First-principles data

tetragonal CdMn5Te (P4/mmm) by DFT-LDA → total magnetic moment per atom 0.00 μB/atom
orthorhombic FeMnNiPt (Pmmm) by GGA-PBEsol → total magnetic moment per atom 1.79 μB/atom
orthorhombic CoCu2Pt (Pmmm) by GGA-PBEsol → total magnetic moment per atom 0.50 μB/atom
orthorhombic Fe11LuTi (Imm2) by GGA-PBE → total magnetic moment per atom 1.62 μB/atom; vs measured: Fe11LuTi (ThMn12 type, I4/mmm): saturation moment per atom 1.21 μB (293 K)
orthorhombic Mn2O4Se (Fddd) by PBE+U → total magnetic moment per atom 0.00 μB/atom
Na3Fe3TeO8 (C2/m) by r2SCAN meta-GGA → total magnetic moment per atom 0.87 μB/atom
CuMnTaO4 (P4322) by PBE+U → total magnetic moment per atom 0.00 μB/atom
tetragonal FeMnNiPd (P4mm) by GGA-PBEsol → total magnetic moment per atom 1.85 μB/atom
MoVS3Te, sheet, -2.4% biaxial strain in its plane by GGA-PBEsol → total magnetic moment per atom 0.00 μB/atom
Fe3Pd2 (Fmmm), on the lattice of Fe3Co2 by TPSS → total magnetic moment per atom 1.42 μB/atom
trigonal AgCoNi (P3m1), uniaxially strained by -1.5% along [0001] by rev-vdW-DF2 (remark: doubtful) → total magnetic moment per atom 0.00 μB/atom
Ni (nickel) by r2SCAN meta-GGA → total magnetic moment per atom 0.72 μB/atom; vs measured: saturation moment per atom 0.6 μB (bulk value)
tetragonal Co4Fe5Pd (P4/mmm), -2% (001) biaxial strain by GGA-PBE → total magnetic moment per atom 2.09 μB/atom
hexagonal CrN2Ta (P-6) by r2SCAN+rVV10 → total magnetic moment per atom 0.33 μB/atom
rhombohedral Fe4Ni2Pt (R-3m), in the Fe4CoNi2 lattice by AM05 → total magnetic moment per atom 1.80 μB/atom
tetragonal FeNO2Sr (P4/mmm) by r2SCAN meta-GGA → total magnetic moment per atom 0.53 μB/atom
Li2CoNiO4 (Imma) by PBE+U → total magnetic moment per atom 0.12 μB/atom
trigonal CrMoN2 (P3m1) by GGA-PBEsol → total magnetic moment per atom 0.37 μB/atom
monoclinic AuFeO3 (Cm) by PBE+U → total magnetic moment per atom 0.01 μB/atom
MnAu (Pm-3m), +0.5% uniaxial strain along [001] by r2SCAN meta-GGA → total magnetic moment per atom 0.00 μB/atom
Hf3VCN3 (Amm2), +3% shear strain between [010] and [001] by LAK → total magnetic moment per atom 0.25 μB/atom
TbAl4 (Imma), -2% biaxial strain in the (001) plane by GGA-PBEsol → total magnetic moment per atom 1.15 μB/atom
Na2FeCr3O8 (C2/m) by r2SCAN meta-GGA → total magnetic moment per atom 0.86 μB/atom
rutile iron difluoride, +1% (001) biaxial strain by r2SCAN meta-GGA → total magnetic moment per atom 0.00 μB/atom; vs measured: FeF2 (amorphous): saturation moment per atom 1.3 μB (film, approximate; saturated at high field, below 21 K, magnetization)
trigonal AsGe2S5V (P3m1) by DFT-LDA → total magnetic moment per atom 0.22 μB/atom
tetragonal Cu3MnN (P4/mmm) by r2SCAN meta-GGA (remark: not the ground state) → total magnetic moment per atom 0.66 μB/atom
hexagonal NiPd (P-6m2), +1.5% biaxial strain in (10-10), no Poisson relaxation by AM05 → total magnetic moment per atom 0.54 μB/atom
trigonal AgCo2Rh (P3m1) by PW91 → total magnetic moment per atom 0.97 μB/atom
cubic CuO4Rh2, +1% biaxial strain in (001), no Poisson relaxation by revPBE → total magnetic moment per atom 0.00 μB/atom
orthorhombic CsF4V (Pmmn) by r2SCAN meta-GGA → total magnetic moment per atom 0.00 μB/atom
tetragonal CuRh2 (I4/mcm), +1% (100) biaxial strain by GGA-PBE → total magnetic moment per atom 0.60 μB/atom
trigonal AgBiCoCu (P3m1) by GGA-PBEsol → total magnetic moment per atom 0.24 μB/atom